At the RPBE//r²SCAN+rVV10 level, the etch step (*Ge)2(*GeI)GeI + I(g) → (*Ge)2GeI2 + *GeI• (I• breaking the Ge-Ge dimer bond) on Ge(100)-(2×1), with one I on each dimer atom (1.28 nm² cell) (remark: r2SCAN+rVV10 missed its lab check on barriers; a barrierless path may exist; its electronic state is in doubt; semilocal DFT tends to lower or remove radicals' barriers) shows an energy barrier from the adsorbed state of 0.61 eV and an overall barrier (largest rise from any state to a later one) of 0.63 eV.

According to r²SCAN+rVV10, the reaction SiCl2(g) → SiCl2* (addition to dangling bonds; the Si atom bridges the two sites) at the two atoms of one dimer (bare Si and bare Si) on 3C-SiC(001) (2×1), H-covered apart from the site (1.52 nm² surface cell) (remark: this method missed its lab check on barriers; no saddle was found) has a barrier height with respect to the start of the path of 0.00 eV.

According to ωB97M-V//r²SCAN+rVV10, the reaction GaCl3(g) + H* → GaCl2* + HCl(g) (exchange with a surface group; the two bonds swap partners) at a surface Sn atom next to Ge on H-covered Ge(001)-2×1 (2.56 nm² surface cell) (remark: not checked against measurements) has an energy barrier measured from the adsorbed state of 1.38 eV, a saddle-point energy relative to the separated reactants of 0.49 eV and a reverse barrier height with respect to the products in their adsorbed state of 0.88 eV.

At the RPBE//r²SCAN+rVV10 level, the reaction O-Zr(NEtMe)3* + H2 → O-ZrH(NEtMe)2* + HNEtMe (co-reactant's ligand exchange; following O-H* + Zr(NEtMe)4 → O-Zr(NEtMe)3* + HNEtMe; the grafted Zr is bonded to one O and one OH of the surface) on α-cristobalite SiO2(101) slab with 4.9 single Si–OH groups per square nanometer of surface (1.63 nm² supercell) (remark: r2SCAN+rVV10 missed its lab check on barriers; a barrierless path may exist) shows a reaction barrier with respect to the adsorbed initial state of 1.01 eV, a relative energy of the TS (separated reactants = 0) of 1.03 eV, a back-reaction barrier from the surface-bound products of 0.96 eV and an overall energy barrier including desorption (largest rise from any state to a subsequent one) of 1.03 eV.

According to RPBE//r²SCAN+rVV10, the reaction B(C2H5)2* → BH(C2H5)* + C2H4(g) (β-hydride elimination; the group's β H atom goes to the B atom that bore the alkyl) at the two atoms of one dimer (Si-B(C2H5)2 and Si-H) on otherwise H-covered Si(001)-2×1 (2.36 nm² cell) (remark: not checked against measurements; a lower path may exist; no saddle was found) has an Ea of 1.12 eV.

At the ωB97M-V//r²SCAN+rVV10 level, the reaction W(CO)6 → W(CO)5* + CO (neutral ligand's displacement) on hydroxylated (0001) surface of α-Al2O3 with a bridging OH density of 15.3 nm⁻² (1.37 nm² surface cell) (remark: not checked against measurements; a lower path may exist) shows an energy barrier measured from the adsorbed state of 1.56 eV, a saddle-point energy relative to the separated reactants of 1.08 eV, a reverse barrier height with respect to the products in their adsorbed state of 0.81 eV and an overall energy barrier including desorption (largest rise from any state to a later one) of 1.56 eV.

At the rev-vdW-DF2//r²SCAN+rVV10 level, the etch step *Ga + *OH + HF(g) + NH3(g) → *Ga-F + H2O(g) + NH3(g) (HF turning OH into H2O, with NH3 as the proton's relay) on β-Ga2O3(010) hydroxylated to 5.8 terminal OH and 5.8 bridging OH per nm² (1.37 nm² surface cell) (remark: not checked against measurements; a barrierless path may exist; a better way to the gas may need less; a higher saddle may lie on the way; no saddle was found) shows an activation barrier with respect to the path's initial configuration of 2.14 eV and an overall energy barrier (largest increase from any state to a subsequent one, including desorption) of 2.14 eV.

At the ωB97M-V//r²SCAN+rVV10 level, the reaction N-ZrCl3* + NH3 + NH3 → N-ZrCl2(NH2)* + NH3·HCl (co-reactant's ligand exchange; following N-H* + ZrCl4 → N-ZrCl3* + HCl; the grafted Zr is bonded to one N and three NH2 of the surface) on β-Si3N4(0001) with mixed NH2 (6.0 per nm²) and NH (6.0 per nm²) termination (1.50 nm² surface cell) (remark: r2SCAN+rVV10 missed its lab check on barriers) shows an energy barrier measured from the adsorbed state of 0.70 eV, a saddle-point energy relative to the separated reactants of -0.20 eV and a backward barrier from an intermediate of 0.39 eV.

At the ωB97M-V//r²SCAN+rVV10 level, the ligand transfer F* + AlCl(CH3)2 → Cl* + AlF(CH3)2, which hands Cl to a top Sc atom (originally bonded to 6 F) on ScF3(100) at its sixfold site (1.62 nm² cell) (remark: r2SCAN+rVV10 missed its lab check on barriers; a higher saddle may lie on the way; a lower path may exist) shows an energy barrier from the adsorbed state of 0.44 eV, a transition-state energy vs. reactants at infinite separation of -1.89 eV, an energy barrier of the back reaction from the adsorbed products of 0.88 eV and an overall barrier including desorption (largest rise from any state to a later one) of 2.54 eV.

At the HSE06-D3(BJ)//r²SCAN+rVV10 level, the etch step (*Cl)2(*O)2(*OH)3YCl → the surface without it + YCl3(g) (YCl3 leaving; once the site has reacted with 3 HCl) on bare (111) surface of cubic bixbyite Y2O3 (1.94 nm² surface cell) (remark: not checked against measurements; it's only for a move to another site; the saddle may be that of another motion) shows a reaction barrier of 2.29 eV, an energy barrier for the back reaction from the adsorbed product complex of 0.64 eV and an overall energy barrier (largest increase from any state to a subsequent one, including desorption) of 5.76 eV.

At the r²SCAN+rVV10 level, the reaction AsH3(g) → AsH2* + H* (dissociative adsorption; AsH2 goes to the Ga rest atom and H to the Ga adatom) at an adatom and the nearest rest atom (bare Ga and bare Ga) on clean GaN(0001)-2×2 with Ga adatoms (1.05 nm² cell) (remark: this method missed its lab check on barriers) shows an energy barrier measured from the adsorbed state of 0.56 eV, a saddle-point energy relative to the separated reactants of -0.53 eV and an activation energy of the reverse reaction of 1.29 eV.

At the HSE06-D3(BJ)//r²SCAN+rVV10 level, the reaction SnH2* → SnH* + H* (decomposition of an adsorbed fragment; the group's H moves to a surface Ge atom that is bonded to its site) bridging neighbouring atoms of two dimers in one row (Ge and Ge) on otherwise clean Si(001)-2×1, with its top layer of Ge (2.36 nm² cell) (remark: r2SCAN+rVV10 missed its lab check on barriers; the reference surface relaxed to a lower form) shows an Ea of 0.60 eV and an activation barrier for the reverse reaction of 0.87 eV.

At the rev-vdW-DF2//r²SCAN+rVV10 level, the reaction SiH3* → SiH2* + H* (decomposition of an adsorbed fragment; the group's H moves to a surface Ga atom that is two bonds from its site, and its Si atom bonds to a surface P atom that is three or more bonds from its site) at two bonded surface atoms (Ga-SiH3 and P-H) on otherwise uncovered GaP(110) (1.25 nm² supercell) (remark: r2SCAN+rVV10 missed its lab check on barriers) shows an Ea of 0.76 eV and an activation barrier for the reverse reaction of 0.83 eV.

According to RPBE//r²SCAN+rVV10, the reaction SiH2Cl2 → SiH2Cl* + Cl* (dissociative adsorption) on clean Cu(100) (1.01 nm² surface cell) (remark: r2SCAN+rVV10 missed its lab check on barriers) has an energy barrier measured from the adsorbed state of 0.26 eV, a saddle-point energy relative to the separated reactants of 0.64 eV, an activation energy of the reverse reaction of 0.72 eV and an overall energy barrier (largest rise from any state to a later one) of 0.64 eV.

According to r²SCAN+rVV10, the reaction C2H5* + H* → C2H6(g) (recombinative desorption) at two bonded surface atoms (In-C2H5 and P-H) on otherwise clean InP(111)A-(2×2) (1.80 nm² surface cell) (remark: this method missed its lab check on barriers; a higher saddle may lie on the way) has an activation energy Ea of 1.61 eV and a reverse barrier height with respect to the products in their adsorbed state of 2.15 eV.

According to rev-vdW-DF2//r²SCAN+rVV10, the etch step *ZrBr2 + HBr(g) → *ZrBr2-Br + H (on 1 O), where Br is shared with Zr (HBr splitting its H-Br bond; once the site has reacted with 2 HBr) on pristine monoclinic ZrO2(001) (1.07 nm² surface cell) (remark: not checked against measurements; a barrierless path may exist; the molecule first splits at other atoms; the saddle may be that of another motion; the surface is metastable, as it has a lower form) has an activation energy Ea with respect to the adsorbed reactant state of 1.12 eV, a relative TS energy (separated reactants = 0) of 0.70 eV and an overall energy barrier (largest rise from any state to a later one) of 1.12 eV.

At the rev-vdW-DF2//r²SCAN+rVV10 level, the reaction H2 → H* + H* (dissociative adsorption) on bare GaAs film surface, (110) orientation (1.35 nm² surface cell) (remark: r2SCAN+rVV10 missed its lab check on barriers) shows an energy barrier measured from the adsorbed state of 1.33 eV, a saddle-point energy relative to the separated reactants of 1.28 eV, an activation energy of the reverse reaction of 0.79 eV and an overall energy barrier (largest rise from any state to a later one) of 1.33 eV.

According to r²SCAN+rVV10, the reaction SiCl4 → SiCl3* + Cl* (dissociative adsorption) on bare wurtzite ZnO(10-10) (1.34 nm² cell) (remark: this method missed its lab check on barriers; no saddle was found; the barrier from the intact adsorbed state is unknown) has an E_act, referenced to the start of the path of 0.00 eV.

At the ωB97M-V//r²SCAN+rVV10 level, the ligand transfer F* + TiCl4 → Cl* + TiFCl3, which hands Cl to a top Ca atom (originally bonded to 7 F) on CaF2(111) (1.52 nm² cell) (remark: r2SCAN+rVV10 missed its lab check on barriers; a higher saddle may lie on the way) shows an energy barrier from the adsorbed state of 0.63 eV, a transition-state energy vs. reactants at infinite separation of -0.45 eV and an energy barrier of the back reaction from the adsorbed products of 1.05 eV.

According to RPBE//r²SCAN+rVV10, the reaction O-H* + SiH2(NEt2)2 → O-SiH2(NEt2)* + HNEt2 (first ligand exchange) on hydroxylated anatase TiO2(001), with 4.7 terminal OH per nm² (1.28 nm² cell) (remark: r2SCAN+rVV10 missed its lab check on barriers; a barrierless path may exist; a higher saddle may lie on the way; the saddle covers only a later part of the step) has a barrier height with respect to the start of the path of 0.14 eV, a saddle-point energy relative to the separated reactants of 0.18 eV and an overall energy barrier including desorption (largest rise from any state to a later one) of 0.18 eV.

At the ωB97M-V//r²SCAN+rVV10 level, the reaction Ta(NMe2)5 → Ta(NMe2)4* + NMe2* (dissociative adsorption) on bare m-HfO2(-111) (1.31 nm² surface cell) (remark: r2SCAN+rVV10 missed its lab check on barriers; a higher saddle may lie on the way; a lower path may exist) shows an energy barrier measured from the adsorbed state of 1.50 eV, a saddle-point energy relative to the separated reactants of -1.01 eV, an activation energy of the reverse reaction of 1.35 eV and an overall energy barrier (largest rise from any state to a later one) of 1.50 eV.

At the ωB97M-V//r²SCAN+rVV10 level, the reaction O-H* + InMe3 → O-InMe2* + CH4 (first ligand exchange) on hydroxylated hexagonal La2O3(0001) surface with 10.0 OH/nm² (1.20 nm² surface cell) (remark: r2SCAN+rVV10 missed its lab check on barriers) shows an energy barrier measured from the adsorbed state of 0.85 eV and a saddle-point energy relative to the separated reactants of -0.75 eV.

According to r²SCAN+rVV10, the reaction PH2* → PH* + H* (decomposition of an adsorbed fragment; the group's H moves to a surface C atom that is two bonds from its site) at two neighbouring top atoms (C-PH2 and bare C) on otherwise H-terminated C(111) diamond surface (0.88 nm² supercell) (remark: this method missed its lab check on barriers) has an Ea of 0.32 eV and an activation barrier for the reverse reaction of 1.09 eV.

At the r²SCAN+rVV10 level, the reaction O-InEt2* + H2O → O-InEt(OH)* + C2H6 (co-reactant's ligand exchange; following O-H* + InEt3 → O-InEt2* + C2H6; the grafted In is bonded to two O of the surface) on amorphous InGaZnO4 with 6.9 × 10¹⁴ OH groups/cm² (1.16 nm² supercell) (remark: this method missed its lab check on barriers; one patch of a glass that a learned potential made; other bonds change too; the barrier may be largely the molecule's release from another site) shows a reaction barrier with respect to the adsorbed initial state of 1.30 eV, a relative energy of the TS (separated reactants = 0) of 0.36 eV and a back-reaction barrier from the surface-bound products of 1.41 eV.